Simulation summary

r2SCAN+rVV10 predicts that NiPt<sub>2</sub>Te<sub>6</sub> [C2/m, monoclinic] has a tellurium 5p occupation number per atom of 4.2 and an occupied Te 5p band centre relative to E<sub>F</sub> of -3.50 eV.
DFT-r2SCAN predicts that BiAl(PO4)2 [No. 12] has a bismuth 6s occupation number per atom of 1.9, a mean energy of the filled bismuth 6s states measured from the valence band edge of -8.17 eV, a bismuth 6p occupation number per atom of 1.1, a mean energy of the filled bismuth 6p states measured from the valence band edge of -4.16 eV, an aluminum 3p occupation number per atom of 0.7 and a mean energy of the filled aluminum 3p states measured from the valence band edge of -5.63 eV.
r2SCAN+U gives Cs<sub>2</sub>V<sub>3</sub>MoF<sub>12</sub> [R-3m, rhombohedral] a cesium 5p occupation number per atom of 6.0, an occupied Cs 5p band centre relative to E<sub>F</sub> of -9.65 eV, a vanadium 3d occupation number per atom of 3.2, an occupied V 3d band centre relative to E<sub>F</sub> of -1.88 eV, a molybdenum 4d occupation number per atom of 3.8 and an occupied Mo 4d band centre relative to E<sub>F</sub> of -4.89 eV.
r2SCAN+rVV10 predicts that C<sub>10</sub>H<sub>14</sub>Cl<sub>6</sub>N<sub>4</sub>Sn [P-1, triclinic] has a nitrogen 2p occupation number per atom of 3.8, a mean energy of the filled nitrogen 2p states measured from the valence band edge of -5.89 eV, a hydrogen 1s occupation number per atom of 0.6, a mean energy of the filled hydrogen 1s states measured from the valence band edge of -6.51 eV, a chlorine 3p occupation number per atom of 5.5 and a mean energy of the filled chlorine 3p states measured from the valence band edge of -1.80 eV.
DFT-r2SCAN gives Zr4Mn7Ge6 [Im-3m] a zirconium 4d occupation number per atom of 3.2, an occupied Zr 4d band centre relative to E<sub>F</sub> of -2.32 eV, a manganese 3d occupation number per atom of 5.7, an occupied Mn 3d band centre relative to E<sub>F</sub> of -2.54 eV, a germanium 4s occupation number per atom of 1.4 and an occupied Ge 4s band centre relative to E<sub>F</sub> of -9.25 eV.
r2SCAN+U predicts that HfGeVO<sub>6</sub> [P4<sub>2</sub>nm, tetragonal] has a vanadium 3d occupation number per atom of 2.9, a mean energy of the filled vanadium 3d states measured from the valence band edge of -2.96 eV, an oxygen 2p occupation number per atom of 4.9 and a mean energy of the filled oxygen 2p states measured from the valence band edge of -3.15 eV.
r2SCAN+U predicts that Tl<sub>2</sub>SrPuCl<sub>8</sub> [P-1, triclinic] has a thallium 6s occupation number per atom of 1.9, a mean energy of the filled thallium 6s states measured from the valence band edge of -2.85 eV, a thallium 6p occupation number per atom of 0.7, a plutonium 6d occupation number per atom of 2.2, a plutonium 5f occupation number per atom of 4.8 and a mean energy of the filled plutonium 5f states measured from the valence band edge of -2.22 eV.
DFT-r2SCAN predicts that Mg12In3Sn [P4/mmm] has a tin 5p occupation number per atom of 4.2 and an occupied Sn 5p band centre relative to E<sub>F</sub> of -2.75 eV.
DFT-r2SCAN predicts that InZrF5 [C2/c] has an indium 5s occupation number per atom of 1.8, a mean energy of the filled indium 5s states measured from the valence band edge of -0.99 eV, an indium 5p occupation number per atom of 0.4, a mean energy of the filled indium 5p states measured from the valence band edge of -3.93 eV, a zirconium 4d occupation number per atom of 1.5 and a mean energy of the filled zirconium 4d states measured from the valence band edge of -5.65 eV.
DFT-r2SCAN predicts that Ca<sub>2</sub>Rh<sub>3</sub>Cu [R-3m, rhombohedral] has a rhodium 4d occupation number per atom of 8.6, an occupied Rh 4d band centre relative to E<sub>F</sub> of -2.24 eV, a copper 3d occupation number per atom of 9.7 and an occupied Cu 3d band centre relative to E<sub>F</sub> of -3.01 eV.
DFT-r2SCAN predicts that LaIrF<sub>6</sub> [Fm-3m, cubic] has a fluorine 2p occupation number per atom of 5.5 and a mean energy of the filled fluorine 2p states measured from the valence band edge of -5.09 eV.
r2SCAN+rVV10 gives K<sub>4</sub>LiCe<sub>3</sub>Se<sub>8</sub> [R-3m, rhombohedral] a potassium 3p occupation number per atom of 6.0, an occupied K 3p band centre relative to E<sub>F</sub> of -13.71 eV, a cerium 5d occupation number per atom of 2.0, a cerium 4f occupation number per atom of 1.0, an occupied Ce 4f band centre relative to E<sub>F</sub> of -1.00 eV and a selenium 4p occupation number per atom of 4.8.
r2SCAN+rVV10 predicts that Rb<sub>2</sub>UPuS<sub>4</sub> [P2/m, monoclinic] has a rubidium 4p occupation number per atom of 6.0, an occupied Rb 4p band centre relative to E<sub>F</sub> of -12.39 eV, a uranium 6d occupation number per atom of 2.0, a uranium 5f occupation number per atom of 3.1, an occupied U 5f band centre relative to E<sub>F</sub> of -0.63 eV and a plutonium 6d occupation number per atom of 2.0.
DFT-r2SCAN gives Ac<sub>3</sub>AuO<sub>6</sub> [P2/m, monoclinic] an oxygen 2p occupation number per atom of 4.7 and a mean energy of the filled oxygen 2p states measured from the valence band edge of -1.72 eV.
r2SCAN+rVV10 predicts that TlSnIF<sub>2</sub> [P2<sub>1</sub>/m, monoclinic] has a thallium 6s occupation number per atom of 1.9, a mean energy of the filled thallium 6s states measured from the valence band edge of -3.85 eV, a thallium 6p occupation number per atom of 0.8, a mean energy of the filled thallium 6p states measured from the valence band edge of -3.79 eV, a tin 5s occupation number per atom of 1.7 and a mean energy of the filled tin 5s states measured from the valence band edge of -4.32 eV.
r2SCAN+rVV10 gives Cs2MgU2Se6 [C2/m] a cesium 5p occupation number per atom of 6.0, an occupied Cs 5p band centre relative to E<sub>F</sub> of -9.40 eV, a uranium 6d occupation number per atom of 2.4, a uranium 5f occupation number per atom of 2.9, an occupied U 5f band centre relative to E<sub>F</sub> of -1.06 eV and a selenium 4p occupation number per atom of 4.7.
DFT-r2SCAN gives WMoNi<sub>4</sub> [Pmmm, orthorhombic] a tungsten 5d occupation number per atom of 5.1, an occupied W 5d band centre relative to E<sub>F</sub> of -3.46 eV, a molybdenum 4d occupation number per atom of 5.4, an occupied Mo 4d band centre relative to E<sub>F</sub> of -3.19 eV, a nickel 3d occupation number per atom of 8.8 and an occupied Ni 3d band centre relative to E<sub>F</sub> of -2.33 eV.
DFT-r2SCAN predicts that Rb2ZrH6 [Ama2] has a rubidium 4p occupation number per atom of 6.0, a mean energy of the filled rubidium 4p states measured from the valence band edge of -10.13 eV, a zirconium 4d occupation number per atom of 2.9, a mean energy of the filled zirconium 4d states measured from the valence band edge of -1.04 eV, a hydrogen 1s occupation number per atom of 1.3 and a mean energy of the filled hydrogen 1s states measured from the valence band edge of -1.39 eV.
DFT-r2SCAN gives LuCuSn [P6<sub>3</sub>mc, hexagonal] a tin 5s occupation number per atom of 1.3, an occupied Sn 5s band centre relative to E<sub>F</sub> of -8.19 eV, a tin 5p occupation number per atom of 3.3 and an occupied Sn 5p band centre relative to E<sub>F</sub> of -2.95 eV.
DFT-r2SCAN predicts that Sc<sub>3</sub>Co<sub>2</sub>Ga<sub>4</sub> [C2/m, monoclinic] has a gallium 4p occupation number per atom of 2.6 and an occupied Ga 4p band centre relative to E<sub>F</sub> of -2.60 eV.
DFT-r2SCAN gives Y6GaSi2 [Immm] an yttrium 4d occupation number per atom of 2.0, an occupied Y 4d band centre relative to E<sub>F</sub> of -1.57 eV, a gallium 4s occupation number per atom of 1.2, an occupied Ga 4s band centre relative to E<sub>F</sub> of -6.16 eV, a gallium 4p occupation number per atom of 2.6 and an occupied Ga 4p band centre relative to E<sub>F</sub> of -1.66 eV.
DFT-r2SCAN gives CrAs2F [C2] a fluorine 2p occupation number per atom of 5.6 and an occupied F 2p band centre relative to E<sub>F</sub> of -6.80 eV.
r2SCAN+rVV10 predicts that C15H11N3O3 [Cc] has a nitrogen 2p occupation number per atom of 3.1 and a mean energy of the filled nitrogen 2p states measured from the valence band edge of -6.63 eV.
DFT-r2SCAN predicts that half-Heusler LuPtSb has an antimony 5s occupation number per atom of 1.5, a mean energy of the filled antimony 5s states measured from the valence band edge of -10.45 eV, an antimony 5p occupation number per atom of 3.6 and a mean energy of the filled antimony 5p states measured from the valence band edge of -3.86 eV.